## V2LiO5 in Pmn2_1
r2SCAN+U results
Li capacity of the first oxidation step: 142 mAh/g
Li capacity of the first reduction step: 142 mAh/g

## LiVO6S in Pna2_1
r2SCAN+U results
Li capacity of the first oxidation step: 144 mAh/g
Li capacity of the first reduction step: 48 mAh/g